Computed values

orthorhombic Al1 B1 P2 (Cmm2, #35)
functional: rev-vdW-DF2
mass per unit volume: 2.038 g cm⁻³
average distance from each atom to its closest neighbor: 1.970 Å
unit-cell edge length a: 3.515 Å
lattice parameter b: 7.326 Å
c-axis lattice parameter: 6.310 Å
average distance from the P site to its first coordination shell: 1.922 Å

monoclinic Ni3 Pt1 (P2/m, #10), at a pressure of 4 GPa
functional: MACE-MPA-0 (machine-learned potential)
volume per atom: 12.3 Å^3/atom

hexagonal Ga1 Ge1 Sc1 (P6_3/mmc, #194)
functional: rSCAN
D(E) averaged from about 0.2 eV below to about 0.2 eV above E_F: 0.494 states/eV per atom

rhombohedral S1 Se1 W1 (R3m, #160)
functional: DFT (LDA)
volume per atom: 18.3 Å^3/atom

defect chalcopyrite CdAl2Te4 (I-4, #82), +2% strain along the [100] axis, no transverse cell relaxation
functional: DFT-PBE
calculated bandgap: 1.52 eV

cubic In2 Pt1 (Fm-3m, #225)
functional: SCAN
formation enthalpy: -0.69 eV atom⁻¹

rhombohedral Al2 Bi1 La1 O6 (R32, #155)
functional: DFT-PBE
average electron effective mass: 0.31 m_e

hexagonal C2 Si1 V1 (P6_3mc, #186), constrained to the TaSiC2 lattice
functional: DFT-PBEsol
average distance from each atom to its closest neighbor: 1.966 Å
avg. NN distance at the V site (4 neighbors): 2.020 Å

cubic ordered Mg2Sn0.5Si0.5O4 (F-43m, #216)
functional: MACE-MPA-0 (machine-learned potential)
formation enthalpy: -2.62 eV atom⁻¹

rhombohedral C4 Nb3 Zr1 (R-3m, #166), under biaxial strain of +2% in the (0001) plane
functional: CHGNet 0.3.0 (machine-learned potential)
strain energy per atom: 10.96 meV per atom
half-trace of the in-plane stress tensor (compression negative): 7.400 GPa

GeO2 (P6422)
functional: HSE06@PBE
calculated min. direct gap: 5.252 eV
measured: GeO2 (rutile, P42/mnm): band gap 4.68 eV

triclinic Cu1 F12 Ni1 Rh2 (P-1, #2)
functional: AM05
total magnetic moment per atom: 0.31 μB per atom

tetragonal Ba1 Hf1 S3 (P4mm, #99)
functional: PET-OMAD-S+D3(BJ) (machine-learned potential)
bulk modulus B_0: 84 GPa

trigonal Al2 C2 Cr2 Hf1 Nb1 (P3m1, #156), constrained to the NbMoCr2Al2C2 lattice
functional: DFT (LDA)
calculated bandgap: 0.00 eV

TiWS2Te2 (P-6m2), at 1 GPa
functional: r2SCAN+rVV10
volume per atom: 21.4 Å^3/atom

rhombohedral C1 Cr1 N4 Nb4 (R3m, #160)
functional: r2SCAN+rVV10
total magnetic moment per atom: 0.25 μB per atom